First-principles data

## PbO2 (Pnma), Y substituting for Pb, 1 in 8
r2SCAN results
substitution energy: -5.58 eV

## tetragonal Ti2Rh2CoCuAl2 (P-4m2, #115), gallium incorporated on the aluminum sublattice (Ga(Al)), 1 out of 8
r2SCAN results
substitution energy: 0.46 eV

## orthorhombic Cu2ZnSiS4 (Pmn21, #31), tungsten incorporated on the silicon sublattice (W(Si)), 1 out of 4
PBEsol results
substitution energy: 2.45 eV

## orthorhombic ordered Sc0.25Ga0.25Al0.5N (Cmmm, #65), germanium incorporated on the gallium sublattice (Ge(Ga)), 1 out of 4
HSE06 results
remark: doubtful: it includes the strain energy of another functional's geometry
substitution energy: 2.62 eV

## MoIr3 (P63/mmc), Rh substituting for Mo, 1 in 6
PBEsol+SOC results
remark: doubtful: it includes the strain energy of another functional's geometry
substitution energy: 1.65 eV

## orthorhombic Zr4SiC2 (Cmcm, #63), chlorine incorporated on the carbon sublattice (Cl(C)), 1 out of 8
PET-OMat-S (machine-learned potential) results
substitution energy: 0.29 eV

## wurtzite BP (P63mc, #186), chromium incorporated on the boron sublattice (Cr(B)), 1 out of 36
r2SCAN results
substitution energy: 3.84 eV

## Sr3Pd7Si2 (C2/m), As substituting for Si, 1 in 6
r2SCAN results
substitution energy: 0.57 eV

## hexagonal ZnTe (P6422, #181), tungsten incorporated on the zinc sublattice (W(Zn)), 1 out of 12
PBEsol results
substitution energy: 4.37 eV

## trigonal ordered In0.625Ga0.25Al0.125N (P3m1, #156), arsenic incorporated on the nitrogen sublattice (As(N)) (site 2 of 8), 1 out of 24
LDA results
remark: doubtful: it includes the strain energy of another functional's geometry
substitution energy: 2.57 eV

## monoclinic In2HfSe3 (P21/m, #11), lead incorporated on the indium sublattice (Pb(In)) (6-fold site), 1 out of 8
HSE06 results
remark: doubtful: it includes the strain energy of another functional's geometry
substitution energy: 0.60 eV

## cubic Ti3Sn (Pm-3m, #221), germanium incorporated on the tin sublattice (Ge(Sn)), 1 out of 8
LDA results
remark: doubtful: it includes the strain energy of another functional's geometry
substitution energy: -0.59 eV

## y-Y2Si2O7, hydrogen incorporated on the oxygen sublattice (H(O)) (site 5 of 5), 1 out of 28
PBEsol results
substitution energy: 6.52 eV

## orthorhombic MgCu2SiS4 (Pmn21, #31), titanium incorporated on the copper sublattice (Ti(Cu)), 1 out of 8
PET-OMat-S (machine-learned potential) results
substitution energy: 0.73 eV

## B2 VRu (Pm-3m, #221), silicon incorporated on the vanadium sublattice (Si(V)), 1 out of 16
r2SCAN+SOC results
substitution energy: -1.73 eV

## TiAgZnIn (P4mm), Sn substituting for In, 1 in 8
WC results
remark: doubtful: it includes the strain energy of another functional's geometry
substitution energy: 0.02 eV

## rhombohedral V2Mo2Al3 (R-3m, #166), tungsten incorporated on the molybdenum sublattice (W(Mo)), 1 out of 8
r2SCAN+D3(BJ)+SOC results
substitution energy: 0.34 eV

## pyrite-type SnO2, tantalum incorporated on the tin sublattice (Ta(Sn)), 1 out of 8
PBEsol results
substitution energy: -2.92 eV

## perovskite BaSnO3, silicon incorporated on the tin sublattice (Si(Sn)), 1 out of 8
r2SCAN results
substitution energy: -1.28 eV

## cubic La2Zr2O7 (Fd-3m, #227), titanium incorporated on the lanthanum sublattice (Ti(La)), 1 out of 8
mBEEF results
remark: doubtful: it includes the strain energy of another functional's geometry
substitution energy: 3.17 eV

## Ba3SiO5 (I4/mcm), Cd substituting for Si, 1 in 4
PET-OMat-S (machine-learned potential) results
substitution energy: 9.79 eV

## stibnite Sb2S3 (Pnma), Zn substituting for Sb (5-fold site), 1 in 16
vdW-DF-cx results
remark: doubtful: it includes the strain energy of another functional's geometry
substitution energy: 0.52 eV

## rhombohedral Sr2RuRhO6 (R-3, #148), scandium incorporated on the strontium sublattice (Sc(Sr)), 1 out of 6
PBEsol results
substitution energy: -1.04 eV

## hexagonal TiO (P-62m, #189), calcium incorporated on the titanium sublattice (Ca(Ti)) (6-fold site), 1 out of 18
r2SCAN results
substitution energy: 0.82 eV